{"formula": "SrNi2As2", "sg": "P4/nmm", "xc": "PBEsol", "atomic volume [Å³/atom]": 16.8}
{"formula": "ScIn2AlN4", "sg": "Pmm2", "xc": "r2SCAN+D3(BJ)-ATM", "total energy with respect to the Pmmm-ordered phase [meV atom⁻¹]": -35.37}
{"formula": "AgAlSSe", "sg": "R3m", "case": "-3% biaxial strain in the (0001) plane", "xc": "PBE", "cell length a [Å]": 3.963, "c [Å]": 20.62, "crystal density [g/cm³]": 4.368, "mean nearest-neighbour distance [Å]": 2.325, "smallest first-neighbour distance of sulfur [Å]": 2.147, "first-shell S bond distance (max.) [Å]": 2.147}
{"formula": "monoclinic ordered Sc₀.₇₅In₀.₂₅N", "sg": "C2/m", "case": "biaxial ε∥ = -1%, (001) plane", "xc": "PBE", "atomic volume [Å³/atom]": 11.7}